Compound & Symmetry & System & Theory & Remark & Result & experimental value \\
\hline
CdZnSe2 & P3m1 & (11-20) surface, 6.3 Å film & PBEsol & doubtful: it includes the strain energy of another functional's geometry & surface energy 0.33 J/m2 & - \\
Rb2AgInBr6 & Fm-3m & - & PBEsol & - & density 4.530 g/cm³; mean distance to the nearest neighbour 2.922 Å; lattice constant a 10.86 Å; mean distance from Rb to its 12 nearest neighbours 3.839 Å & - \\
rock-salt KCl & Fm-3m & (110) surface, 6.8 Å film & PET-MAD-S 1.6+D3(BJ) (machine-learned potential) & - & surface energy 0.39 J/m2 & KCl (Fm-3m): surface energy = 0.11 J/m² (298 K) \\
hafnium titanium nitride (HfTiN) & Cmmm, no. 65 & neutral nitrogen interstitial (N_i), 24-atom supercell, referenced to the pure elements & PBEsol & doubtful: it includes the strain energy of another functional's geometry & formation energy -3.33 eV & - \\
gallium aluminum nitride (GaAl2N3) & Cmc21, no. 36 & (100) surface plane, 4.7-Å-thick slab & RPBE & - & electron affinity 3.34 eV & - \\
Ge2 O8 Si1 Sn1 & P-1, no. 2 & - & RPBE & doubtful & hole mass (harmonic mean over directions) 2.960 m_e & - \\
S1 Se5 Sn3 & Cm, no. 8 & atomically thin sheet, 1 ML & LDA & - & hole mass (harmonic mean over directions) 0.381 m_e & - \\
magnesium cadmium sulfide (MgCdS2) & P3m1, no. 156 & phosphorus-for-sulfur substitution (PS) (next to 3 Cd and 1 Mg), substitution level 1/18 & PBE & - & net spin moment of the cell 1 μB; largest spin moment on one atom 0.272 μB & - \\
Mo3 Se5 Te3 W1 & P3m1, no. 156 & neutral hydrogen interstitial (H_i), 36-atom supercell, referenced to the pure elements & SevenNet-0 (machine-learned potential) & doubtful: it includes the strain energy of another functional's geometry & formation energy 0.64 eV & - \\
cadmium selenide (CdSe) & - & (110)-oriented film, ~9 Å thick, outermost Se replaced by S & r2SCAN & - & electron affinity 4.35 eV & - \\
lead oxide (PbO) & P4/nmm, no. 129 & atomically thin sheet, 1 ML & r²SCAN+rVV10 & - & ionization energy 4.97 eV & - \\
Hf1 Se2 Sn1 Te2 & - & atomically thin sheet & WC & doubtful & work function 5.55 eV & - \\
cobalt nickel silicide (CoNi2Si6) & Immm, no. 71 & neutral nickel interstitial (Ni_i), 36-atom supercell, referenced to the pure elements & PET-OMat-S (machine-learned potential) & - & formation energy 0.36 eV & - \\
Al3 As3 Ga2 In1 P3 & Cm, no. 8 & sulfur-for-phosphorus substitution (SP) (site 1 of 2), substitution level 1/9 & PBEsol & doubtful & substitution energy 0.25 eV & - \\
wurtzite BN & - & (11-20) surface plane, 11.5-Å-thick slab & r2SCAN & doubtful: it includes the strain energy of another functional's geometry & surface energy 2.35 J/m2 & - \\
Ca2 Cl2 Cu1 O2 & I4/mmm, no. 139 & (100) surface plane, 5.7-Å-thick slab & LDA & - & work function 4.88 eV & - \\